NaTaO3 (space group Cmmm) by MGGAC => computed E_g 2.95 eV [measured: NaTaO3 (perovskite): band gap 4.0 eV (approximate value)]
zirconium orthogermanate (ZrGeO4) (space group I41/amd), -0.5% isotropic strain within the (001) plane by DD-r2SCANH => computed E_g 7.42 eV
ordered Ba0.5Sr0.5Cd2InGa (space group Amm2) by HISS => computed E_g 0.00 eV
α-ditantalum carbide (space group P-3m1) by HISS => computed E_g 0.00 eV [measured: band gap 0 eV (a metal, no gap)]
CdGe2I6 (space group C2/m) by HSE => computed E_g 2.74 eV
TiVBr6 (space group P-31m) by LDA (remark: doubtful: the gap is so narrow that the bands may be crossed or inverted) => computed E_g 0.03 eV
Ga2Si2S3O3 (space group P1) by GGA-PBEsol => computed E_g 1.85 eV
CaLaS2 (space group R-3m), using the CaYS2 cell parameters by HSE => computed E_g 0.00 eV
CaYC4 (space group Cmmm) by HSE => computed E_g 0.00 eV
Ba3ZnO4 (space group R-3c) by evGW@r2SCAN => computed E_g 3.89 eV
B6P2AsSb3 (space group P3m1), -2.4% isotropic strain within the (10-10) plane by GGA-PBEsol => computed E_g 0.00 eV
Sr2CdI6 (space group P-31m), P = 1.5 GPa by B1WC => computed E_g 3.20 eV
ordered ZnSn0.5Ge0.5P2 (space group I-4) by GGA-PBEsol => computed E_g 1.01 eV
SrCd2Sn2 (space group I4/mmm) by WC => computed E_g 0.00 eV
titanium trisulphide (TiS3) (space group Cmcm), -1.5% isotropic strain within the (010) plane by HSE06+D3(BJ) => computed E_g 0.82 eV [measured: unstrained TiS3 (P21/m): band gap 1.3 eV]
Nb3Sc2Zn (space group P4/mmm) by HSE => computed E_g 0.00 eV
BaCa2MgSi2O8 (space group P-3) by CAM-B3LYP => computed E_g 10.24 eV
MoRu3Cu2 (space group P4/mmm) by HSE => computed E_g 0.00 eV
Ta3MoGe2C2 (space group P3m1) by PBEsol+DMFT => computed E_g 0.00 eV
ordered Sn0.2Si0.8 (space group C2/m), using the GeSi4 cell parameters by HSE => computed E_g 0.53 eV
B1 magnesium selenide, P = 3 GPa by HSE => computed E_g 2.74 eV [measured: MgSe (zinc blende, F-43m) at ambient pressure: band gap 4.05 eV (300 K)]
TaIr2Cu (space group Immm) by optB88-vdW => computed E_g 0.00 eV
SiAsH (space group P3m1) by PBEsol+D3(BJ) => computed E_g 1.25 eV
Na2GeMoN4 (space group I-4), -0.8% uniaxial strain along [001] by HSE => computed E_g 2.85 eV